Calculated properties

The reaction HfCp(NMe2)3 → C11H22HfN3* + H* (by C-H scission; HfCp(NMe2)3 = (cyclopentadienyl)tris(dimethylamido)hafnium) at a full inhibitor layer of octylphosphonic acid (bound by OctPO3H2 → PC8H18O3* + ½ H2; 5.4 per nm²), less one molecule per cell, on bare Cu(111) (1.48 nm² cell, gas at 10 Pa) was studied in transition-state theory on r2SCAN+rVV10 (remark: not checked against measurements; a surface atom is drawn up, over an unknown barrier; from a constrained structure, not a true saddle; its electronic state is in doubt; the final products' energy is unknown; the reference layer relaxed to a lower form; with estimated vibrations), where its log10 of net reaction events per site per second at 150 °C, disregarding competing reactions equals -55.9, its log10 of net reaction events per site per second at 250 °C, disregarding competing reactions equals -45.7 and its log10 of net reaction events per site per second at 350 °C, disregarding competing reactions equals -38.8.